DFT results

| formula | symmetry | case | method | result |
|---|---|---|---|---|
| m-HfO₂ | - | defect pair of a substitutional Si impurity at the Hf site and interstitial F, charge -1, C1 symmetry, atom: the defect's Si, with 1 F, 3 O and 1 Hf as neighbours | r²SCAN | single-atom (Einstein) wavenumber (stiffest axis, with all other atoms held) 786 cm-1; single-atom (Einstein) wavenumber (middle axis, with all other atoms held) 717 cm-1; single-atom (Einstein) wavenumber (softest axis, with all other atoms held) 637 cm-1 |
| quartz (SiO₂) | P3₂21 | defect pair of a substitutional Mg impurity at the Si site and a substitutional N impurity at the O site, charge -1, C1 symmetry, atom: the defect's N, with 1 Si and 1 Mg as neighbours | r²SCAN | single-atom (Einstein) wavenumber (stiffest axis, with all other atoms held) 734 cm-1; single-atom (Einstein) wavenumber (middle axis, with all other atoms held) 285 cm-1; single-atom (Einstein) wavenumber (softest axis, with all other atoms held) 250 cm-1 |
| beta-Si₃N₄ | - | defect pair of interstitial O and interstitial O, charge -1, C1 symmetry, atom: the defect's O with the longer distance to its nearest Si, with 2 Si as neighbours | r²SCAN | single-atom (Einstein) wavenumber (stiffest axis, with all other atoms held) 885 cm-1; single-atom (Einstein) wavenumber (middle axis, with all other atoms held) 569 cm-1; single-atom (Einstein) wavenumber (softest axis, with all other atoms held) 430 cm-1 |
| 4H-SiC | P6₃mc | Si self-interstitial, 4H polytype, charge +4, C3v symmetry, atom: the defect's Si, with 4 C and 6 Si as neighbours | r²SCAN | single-atom (Einstein) wavenumber (stiffest axis, with all other atoms held) 563 cm-1; single-atom (Einstein) wavenumber (middle axis, with all other atoms held) 560 cm-1; single-atom (Einstein) wavenumber (softest axis, with all other atoms held) 559 cm-1 |
| diamond cubic Si | Fd-3m | C on Si's site next to N on Si's site, charge 0, C3v symmetry, atom: the defect's C, with 3 Si as neighbours | r²SCAN | single-atom (Einstein) wavenumber (stiffest axis, with all other atoms held) 670 cm-1; single-atom (Einstein) wavenumber (middle axis, with all other atoms held) 666 cm-1; single-atom (Einstein) wavenumber (softest axis, with all other atoms held) 361 cm-1 |
| wurtzite AlN | P63mc | B on Al's site next to interstitial H, charge -1, Cs symmetry, atom: the defect's H, with 1 B and 2 Al as neighbours | r²SCAN | single-atom (Einstein) wavenumber (stiffest axis, with all other atoms held) 2364 cm-1; single-atom (Einstein) wavenumber (middle axis, with all other atoms held) 1653 cm-1; single-atom (Einstein) wavenumber (softest axis, with all other atoms held) 1444 cm-1 |
| alpha-Al₂O₃ | - | defect pair of a substitutional C impurity at the O site and a missing O atom, charge 0, C1 symmetry, atom: the defect's C, with 4 Al as neighbours | r²SCAN | single-atom (Einstein) wavenumber (stiffest axis, with all other atoms held) 983 cm-1; single-atom (Einstein) wavenumber (middle axis, with all other atoms held) 784 cm-1; single-atom (Einstein) wavenumber (softest axis, with all other atoms held) 546 cm-1 |
| Si2N2O | Cmc21 | C on N's site, charge -1, C1 symmetry, atom: the defect's C, with 3 Si as neighbours | RPBE at r²SCAN's lattice | single-atom (Einstein) wavenumber (stiffest axis, with all other atoms held) 1005 cm-1 |